First-principles data

Task: estimate the r²SCAN+rVV10 result for Ca/GaSe monolayer with one upper-face Se monovacancy (one Ca atom, no substrate) (remark: this method missed its lab check; a lower state that displaces an atom of the sheet isn't counted).
Answer: binding energy (at its deepest site, against the free atom, positive if bound) 3.12 eV, energy relative to bulk Ca (at its deepest site) -0.88 eV and energy relative to an adatom on the pristine sheet (at its deepest site) -1.32 eV

Q: What does RPBE on r²SCAN+rVV10 geometries give for single Rh atom on a freestanding 1L graphene sheet with no defects (remark: the same calculation in r2SCAN+rVV10 missed its lab check)?
A: The binding energy (at its deepest site, against the free atom, positive if bound) is 0.90 eV and the energy relative to the free atom (at the transition state for passing through) is 7.03 eV.

Task: estimate the RPBE on rescaled r²SCAN geometries result for the Ni_Cu + O_i defect complex in Cu (Fm3̄m) (supercell of 108 sites, pair distance 4.03 Å, 1 shared host neighbour, O with 6 neighbouring Cu) (remark: not checked against measurements).
Answer: binding energy (positive if they attract) -0.008 eV

Q: What does HSE06+rVV10 on r²SCAN+rVV10 geometries give for K/h-BN free-standing monolayer with a pentagon-heptagon grain boundary, tilt angle 21.8°, homoelemental N-N bonds (one K atom) (remark: the same calculation in r2SCAN+rVV10 missed its lab check)?
A: The binding energy (at its deepest site, against the free atom, positive if bound) is -0.03 eV, the energy relative to the free atom (at the transition state for passing through) is 7.54 eV, the energy relative to an adatom on the pristine sheet (at its deepest site) is 0.22 eV and the energy relative to an adatom on the pristine sheet (at the transition state for passing through) is 7.73 eV.

Task: estimate the HSE06+rVV10 on r²SCAN+rVV10 geometries result for single Co atom on free-standing monolayer 1H-WSe₂ with a V_WSe6 vacancy complex (one W and its six Se neighbours missing) (remark: the same calculation in r2SCAN+rVV10 missed its lab check; the empty opening is metastable).
Answer: binding energy (at its deepest site, against the free atom, positive if bound) 4.58 eV and energy relative to an adatom on the pristine sheet (at its deepest site) -3.79 eV

Task: estimate the RPBE on r²SCAN+rVV10 geometries result for isolated Cu atom on defective free-standing ML 1H-WS₂ (one V_S, upper S sublayer) (remark: the same calculation in r2SCAN+rVV10 missed its lab check).
Answer: binding energy (at its deepest site, against the free atom, positive if bound) 2.03 eV, energy relative to the free atom (at the transition state for passing through) 3.81 eV, energy relative to an adatom on the pristine sheet (at its deepest site) -1.49 eV and energy relative to an adatom on the pristine sheet (at the transition state for passing through) 4.35 eV

Task: estimate the PBEsol on rescaled r²SCAN geometries result for the Al_Mo + O_i defect complex in Mo (Im3̄m) (cell with 108 lattice sites, defect–defect distance 3.34 Å, 2 bridging host atoms, O 4-fold coordinated to Mo) (remark: not checked against measurements; the interaction reaches far, so further shells and periodic images may matter).
Answer: binding energy (positive if they attract) 0.148 eV

Task: estimate the r2SCAN result for the O_i–P_Al defect pair in Al (Fm3̄m) (108-atom host supercell) (remark: not checked against measurements).
Answer: binding energy (of the most stable configuration found, positive if they attract) 0.125 eV